Simulation summary

RPA@r2SCAN run on SrMgO2 (R-3m) finished: enthalpy of formation = -2.84 eV per atom
HISS run on Ca6S5Se (C2/m, no. 12) finished: calculated energy gap = 3.80 eV
DFT (r2SCAN) run on Ru2CoPtNi2Al6 (I4mm, no. 107) finished: magnetic moment per atom = 0.06 μ_B/atom
PET-OMAD-S (machine-learned potential) run on Ca3N2 (P63/mmc) finished: compression modulus = 70 GPa